{"formula": "amorphous In-Ga-Zn oxide (In:Ga:Zn = 3:1:2)", "case": "O atom (bonded to 4 In; 3.18 Å from the defect) at an O vacancy (charge +2; the missing O was bonded to 3 In; nearest metals In at 2.1 Å, In at 2.2 Å, In at 2.6 Å, In at 2.7 Å and Zn at 3.6 Å)", "xc": "LAK on r²SCAN geometries", "remark": "such values missed their lab check; a learned potential made the glass", "quadrupole coupling C_Q of ¹⁷O [MHz]": 1.67}
{"formula": "a-InGaZnO (In:Ga:Zn = 4:2:3)", "case": "O atom (bonded to 1 In, 1 Ga and 1 Zn; 3.25 Å from the defect) at an O vacancy holding one H (charge +1; as H on metal; the missing O was bonded to 3 In and 1 Zn; nearest metals In at 2.1 Å, In at 2.3 Å, Zn at 2.3 Å, In at 2.4 Å and Zn at 3.2 Å)", "xc": "r2SCAN meta-GGA", "remark": "such values missed their lab check; a learned potential made the glass", "quadrupole coupling C_Q of ¹⁷O [MHz]": 3.95, "field-gradient asymmetry η": 0.09}
{"formula": "amorphous In-Zn-O with In:Zn = 1:3", "case": "O atom (bonded to 2 In and 2 Zn at 1.97 to 2.17 Å), defect-free quenched configuration #1", "xc": "HSE06 on r²SCAN geometries", "remark": "such values missed their lab check; a learned potential made the glass", "quadrupole coupling C_Q of ¹⁷O [MHz]": -1.56}
{"formula": "a-InGaZnO (In:Ga:Zn = 2:1:1)", "case": "O atom (bonded to 1 In, 1 Ga and 1 Zn; 3.88 Å from the defect) at interstitial H (charge -1; as a hydroxyl; nearest metals In at 2.5 Å, In at 2.7 Å, Zn at 2.7 Å, In at 2.8 Å and Ga at 3.0 Å)", "xc": "LAK on r²SCAN geometries", "remark": "such values missed their lab check; a learned potential made the glass; metals trap two of the electrons, and in HSE06 such forms are almost never as stable as charge +1; includes a lasting rearrangement of the glass", "quadrupole coupling C_Q of ¹⁷O [MHz]": 5.15}
{"formula": "amorphous InGaZnO₄ cooled from the melt at 3 K/ps", "case": "O atom (bonded to 2 In and 1 Ga; 3.31 Å from the defect) at an O vacancy holding one H (charge +1; as H on metal; the missing O was bonded to 2 Ga and 1 Zn; nearest metals Ga at 1.7 Å, Zn at 1.8 Å, Ga at 2.1 Å, Zn at 3.6 Å and In at 3.6 Å)", "xc": "LAK on r²SCAN geometries", "remark": "such values missed their lab check; a learned potential made the glass; includes a lasting rearrangement of the glass", "quadrupole coupling C_Q of ¹⁷O [MHz]": 3.28}
{"formula": "a-InGaZnO (In:Ga:Zn = 5:1:3)", "case": "O atom (bonded to 2 In and 1 Ga; 3.73 Å from the defect) at interstitial H (charge -1; as a hydroxyl; nearest metals Zn at 2.6 Å, In at 2.8 Å, In at 2.9 Å, In at 3.1 Å and In at 3.1 Å)", "xc": "r2SCAN meta-GGA", "remark": "such values missed their lab check; a learned potential made the glass; metals trap two of the electrons, and in HSE06 such forms are almost never as stable as charge +1; includes a lasting rearrangement of the glass", "quadrupole coupling C_Q of ¹⁷O [MHz]": 4.27, "field-gradient asymmetry η": 0.61}
{"formula": "amorphous In-Ga oxide (In:Ga = 3:1)", "case": "O atom (bonded to 4 In at 2.13 to 2.59 Å), defect-free, quenched sample 1", "xc": "r2SCAN meta-GGA", "remark": "such values missed their lab check; a learned potential made the glass", "quadrupole coupling C_Q of ¹⁷O [MHz]": 3.94, "field-gradient asymmetry η": 0.75}
{"formula": "a-InGaZnO (In:Ga:Zn = 1:1:4)", "case": "O atom (bonded to 2 In and 2 Zn; 3.20 Å from the defect) at interstitial H (charge -1; as H on metal; nearest metals Zn at 1.6 Å, Zn at 1.9 Å, Zn at 2.6 Å, Zn at 2.8 Å and Zn at 2.9 Å)", "xc": "r2SCAN meta-GGA", "remark": "such values missed their lab check; a learned potential made the glass; usually not the lowest form at this charge; includes a lasting rearrangement of the glass", "quadrupole coupling C_Q of ¹⁷O [MHz]": 1.87, "field-gradient asymmetry η": 0.84}
{"formula": "amorphous In-Zn-O with In:Zn = 1:5", "case": "O atom (bonded to 4 Zn; 3.11 Å from the defect) at an O vacancy holding one H (charge -1; as H on metal; the missing O was bonded to 1 In and 3 Zn; nearest metals Zn at 1.8 Å, Zn at 2.2 Å, In at 2.3 Å, Zn at 2.5 Å and Zn at 3.1 Å)", "xc": "LAK on r²SCAN geometries", "remark": "such values missed their lab check; a learned potential made the glass; it may ionize in a larger cell; metals trap two of the electrons, and in HSE06 such forms are almost never as stable as charge +1", "quadrupole coupling C_Q of ¹⁷O [MHz]": 1.46}
{"formula": "amorphous In-Ga-Zn oxide (In:Ga:Zn = 4:1:1)", "case": "O atom (bonded to 4 In at 2.10 to 2.33 Å), defect-free, quenched sample 2", "xc": "r2SCAN meta-GGA", "remark": "such values missed their lab check; a learned potential made the glass; the sign means little, as η is near 1", "quadrupole coupling C_Q of ¹⁷O [MHz]": 2.30, "field-gradient asymmetry η": 0.92}
{"formula": "amorphous In-Ga-O with In:Ga = 2:1", "case": "O atom (bonded to 2 In and 1 Ga at 1.85 to 2.12 Å), defect-free quenched configuration #1", "xc": "r2SCAN meta-GGA", "remark": "such values missed their lab check; a learned potential made the glass", "quadrupole coupling C_Q of ¹⁷O [MHz]": 4.99, "field-gradient asymmetry η": 0.70}
{"formula": "a-InGaZnO (In:Ga:Zn = 1:1:2)", "case": "O atom (bonded to 1 In and 2 Ga; 2.63 Å from the defect) at an O vacancy holding one H (charge -1; as H on metal; the missing O was bonded to 1 Ga and 2 Zn; nearest metals Zn at 1.6 Å, Zn at 1.9 Å, Ga at 2.0 Å, Zn at 2.9 Å and Ga at 3.3 Å)", "xc": "LAK on r²SCAN geometries", "remark": "such values missed their lab check; a learned potential made the glass; it may ionize in a larger cell; metals trap two of the electrons, and in HSE06 such forms are almost never as stable as charge +1", "quadrupole coupling C_Q of ¹⁷O [MHz]": 4.69}
{"formula": "amorphous In-Ga-Zn oxide (In:Ga:Zn = 3:1:1)", "case": "O atom (bonded to 3 In and 1 Ga; 3.36 Å from the defect) at interstitial H (charge +1; as a hydroxyl; nearest metals In at 2.4 Å, In at 2.8 Å, Zn at 2.8 Å, In at 2.8 Å and In at 2.9 Å)", "xc": "LAK on r²SCAN geometries", "remark": "such values missed their lab check; a learned potential made the glass", "quadrupole coupling C_Q of ¹⁷O [MHz]": 1.64}
{"formula": "amorphous In-Ga-Zn oxide (In:Ga:Zn = 1:3:2)", "case": "O atom (bonded to 1 In, 2 Ga and 1 Zn; 2.79 Å from the defect) at interstitial H (charge -1; as H on metal; nearest metals In at 1.8 Å, Ga at 2.7 Å, Ga at 2.7 Å, Zn at 2.8 Å and Zn at 2.9 Å)", "xc": "HSE06 on r²SCAN geometries", "remark": "such values missed their lab check; a learned potential made the glass; usually not the lowest form at this charge", "quadrupole coupling C_Q of ¹⁷O [MHz]": -2.37}
{"formula": "amorphous Ga-Zn-O with Ga:Zn = 1:1", "case": "O atom (bonded to 2 Ga and 1 Zn at 1.82 to 2.00 Å), defect-free quenched configuration #2", "xc": "LAK on r²SCAN geometries", "remark": "such values missed their lab check; a learned potential made the glass", "quadrupole coupling C_Q of ¹⁷O [MHz]": 4.42}
{"formula": "a-InGaZnO (In:Ga:Zn = 5:1:6)", "case": "O atom (bonded to 3 In and 1 Zn; to 3 In without the defect; 3.92 Å from the defect) at interstitial H (charge -1; as a hydroxyl; nearest metals Zn at 2.4 Å, Zn at 2.5 Å, In at 2.7 Å, Zn at 2.9 Å and Zn at 3.3 Å)", "xc": "LAK on r²SCAN geometries", "remark": "such values missed their lab check; a learned potential made the glass; it may ionize in a larger cell; metals trap two of the electrons, and in HSE06 such forms are almost never as stable as charge +1", "quadrupole coupling C_Q of ¹⁷O [MHz]": 1.99}
{"formula": "amorphous In-Zn-O with In:Zn = 1:2", "case": "O atom (bonded to 2 In and 1 Zn; to 2 In and 2 Zn without the defect; 1.55 Å from the defect) at interstitial H (charge -1; as a hydroxyl; nearest metals Zn at 2.3 Å, Zn at 2.4 Å, Zn at 2.5 Å, In at 2.8 Å and Zn at 3.0 Å)", "xc": "LAK on r²SCAN geometries", "remark": "such values missed their lab check; a learned potential made the glass; metals trap two of the electrons, and in HSE06 such forms are almost never as stable as charge +1", "quadrupole coupling C_Q of ¹⁷O [MHz]": -3.65}
{"formula": "a-InGaZnO (In:Ga:Zn = 2:3:1)", "case": "O atom (bonded to 2 In, 1 Ga and 1 Zn; 3.09 Å from the defect) at an O vacancy (charge +2; the missing O was bonded to 1 In, 1 Ga and 1 Zn; nearest metals In at 2.8 Å, Zn at 2.9 Å, Ga at 3.1 Å, In at 3.3 Å and Ga at 3.5 Å)", "xc": "HSE06 on r²SCAN geometries", "remark": "such values missed their lab check; a learned potential made the glass; includes a lasting rearrangement of the glass", "quadrupole coupling C_Q of ¹⁷O [MHz]": -1.96}
{"formula": "amorphous In-Ga-O with In:Ga = 1:1", "case": "O atom (bonded to 2 In and 1 Ga; 2.85 Å from the defect) at an O vacancy (charge +2; the missing O was bonded to 2 In and 1 Ga; nearest metals In at 2.1 Å, In at 2.7 Å, Ga at 3.0 Å, Ga at 3.1 Å and Ga at 3.2 Å)", "xc": "HSE06 on r²SCAN geometries", "remark": "such values missed their lab check; a learned potential made the glass; includes a lasting rearrangement of the glass", "quadrupole coupling C_Q of ¹⁷O [MHz]": 6.16}
{"formula": "amorphous Ga-Zn-O with Ga:Zn = 5:1", "case": "O atom (bonded to 3 Ga; 2.11 Å from the defect) at interstitial H (charge +1; as a hydroxyl; nearest metals Ga at 2.4 Å, Zn at 2.4 Å, Ga at 2.6 Å, Ga at 3.1 Å and Ga at 3.2 Å)", "xc": "r2SCAN meta-GGA", "remark": "such values missed their lab check; a learned potential made the glass", "quadrupole coupling C_Q of ¹⁷O [MHz]": 5.27, "field-gradient asymmetry η": 0.41}
{"formula": "a-InGaZnO (In:Ga:Zn = 2:1:2)", "case": "O atom (bonded to 1 In, 1 Ga and 2 Zn; to 1 In, 1 Ga and 1 Zn without the defect; 3.46 Å from the defect) at an O vacancy holding one H (charge +1; as H on metal; the missing O was bonded to 1 In and 2 Ga; nearest metals Ga at 2.1 Å, Ga at 2.4 Å, In at 2.7 Å, Zn at 3.2 Å and Zn at 3.2 Å)", "xc": "HSE06 on r²SCAN geometries", "remark": "such values missed their lab check; a learned potential made the glass", "quadrupole coupling C_Q of ¹⁷O [MHz]": 4.58}
{"formula": "a-InGaZnO (In:Ga:Zn = 1:4:1)", "case": "O atom (bonded to 2 Ga and 1 Zn; 2.80 Å from the defect) at interstitial H (charge -1; as a hydroxyl; nearest metals Ga at 2.4 Å, Zn at 2.5 Å, Zn at 2.5 Å, Ga at 2.8 Å and In at 3.0 Å)", "xc": "r2SCAN meta-GGA", "remark": "such values missed their lab check; a learned potential made the glass; it may ionize in a larger cell; metals trap two of the electrons, and in HSE06 such forms are almost never as stable as charge +1", "quadrupole coupling C_Q of ¹⁷O [MHz]": 5.83, "field-gradient asymmetry η": 0.48}
{"formula": "amorphous In-Ga-Zn oxide (In:Ga:Zn = 1:2:1)", "case": "O atom (bonded to 1 In and 2 Ga; 2.73 Å from the defect) at an O vacancy holding one H (charge +1; as H on metal; the missing O was bonded to 1 In and 2 Ga; nearest metals Ga at 1.8 Å, In at 1.9 Å, Ga at 2.2 Å, Ga at 3.6 Å and Ga at 3.7 Å)", "xc": "r2SCAN meta-GGA", "remark": "such values missed their lab check; a learned potential made the glass; includes a lasting rearrangement of the glass", "quadrupole coupling C_Q of ¹⁷O [MHz]": 4.93, "field-gradient asymmetry η": 0.37}
{"formula": "a-InGaZnO (In:Ga:Zn = 2:2:1)", "case": "O atom (bonded to 2 In and 1 Ga; 2.53 Å from the defect) at interstitial H (charge +1; as a hydroxyl; nearest metals Ga at 2.4 Å, In at 2.5 Å, Ga at 2.5 Å, Zn at 2.6 Å and Ga at 2.9 Å)", "xc": "LAK on r²SCAN geometries", "remark": "such values missed their lab check; a learned potential made the glass", "quadrupole coupling C_Q of ¹⁷O [MHz]": 5.37}